Simulation summary

With r2SCAN+rVV10, we obtain for SnCdSeTe [Pm] a volumetric mass density of 6.586 g/cm3, a ⟨dNN⟩ of 2.880 Å, a unit-cell parameter a of 4.312 Å, a unit-cell parameter b of 4.259 Å, a c lattice constant of 12.02 Å and a cell angle beta (conventional cell) of 90.02 deg.
With PBE, we obtain for Pb2TiZrO6 [P4/mmm] a volumetric mass density of 7.955 g/cm3, a ⟨dNN⟩ of 2.173 Å, a unit-cell parameter a of 5.746 Å, a c lattice constant of 4.106 Å and an avg. NN distance at the Zr site (6 neighbors) of 2.083 Å.
With PBE, we obtain for MgNiSe2 [Cm] a volumetric mass density of 4.443 g/cm3, a ⟨dNN⟩ of 2.405 Å, a unit-cell parameter a of 15.40 Å, a unit-cell parameter b of 4.071 Å, a c lattice constant of 8.937 Å and a cell angle beta (conventional cell) of 105.3 deg.
Calculations on CdZnSe2 [P3m1] with PBE yield a volumetric mass density of 5.230 g/cm3, a ⟨dNN⟩ of 2.538 Å, a unit-cell parameter a of 4.207 Å, a c lattice constant of 6.955 Å and a shortest distance between cadmium and a neighbouring atom of 2.642 Å.
With PBEsol, we obtain for Cs2PbSnBr6 [P4/m] a volumetric mass density of 4.616 g/cm3, a ⟨dNN⟩ of 3.073 Å, a unit-cell parameter a of 8.071 Å, a c lattice constant of 5.915 Å and an avg. NN distance at the Br site (2 neighbors) of 2.941 Å.
With PBE, we obtain for TiGe2 (titanium digermanide) [I4/mmm] a volumetric mass density of 6.513 g/cm3, a ⟨dNN⟩ of 2.769 Å, a unit-cell parameter a of 3.374 Å, a c lattice constant of 8.651 Å and a shortest distance between titanium and a neighbouring atom of 2.769 Å. Experiment gives TiGe2 (TiSi2 type, Fddd) a density of 6.69 g/cm³ (X-ray).
Calculations on MnSe (manganese monoselenide) [R-3m] with PBEsol yield a volumetric mass density of 5.978 g/cm3, a ⟨dNN⟩ of 2.649 Å, a unit-cell parameter a of 3.752 Å, a c lattice constant of 9.153 Å and an avg. NN distance at the Se site (6 neighbors) of 2.649 Å. Experimentally, MnSe (α, NaCl type, Fm-3m) has a density of 5.456 g/cm³ (X-ray lattice constant).
Calculations on AsGa2AlP4 [P-4m2] with PBEsol yield a volumetric mass density of 3.567 g/cm3, a ⟨dNN⟩ of 2.382 Å, a unit-cell parameter a of 3.898 Å, a c lattice constant of 11.19 Å and an avg. NN distance at the As site (4 neighbors) of 2.499 Å.
With PBEsol, we obtain for Ga2InNSb2 [P3m1] a volumetric mass density of 5.856 g/cm3, a ⟨dNN⟩ of 2.383 Å, a unit-cell parameter a of 4.013 Å, a c lattice constant of 10.40 Å and an avg. NN distance at the N site (4 neighbors) of 2.291 Å.
Calculations on InSbTe3 [Cm] with PBE+D3(BJ) yield a volumetric mass density of 6.668 g/cm3 and a ⟨dNN⟩ of 2.974 Å.
With rVV10, we obtain for OsNBr [P-6m2] a volumetric mass density of 10.24 g/cm3, a ⟨dNN⟩ of 2.415 Å, a unit-cell parameter a of 2.973 Å, a c lattice constant of 12.04 Å and an average Os-site bond length (first coordination sphere) of 2.601 Å.
With PBE, we obtain for AlIn5N6 [P31m] a volumetric mass density of 6.311 g/cm3, a ⟨dNN⟩ of 2.063 Å, a unit-cell parameter a of 6.065 Å, a c lattice constant of 5.659 Å and an avg. NN distance at the In site (4 neighbors) of 2.185 Å.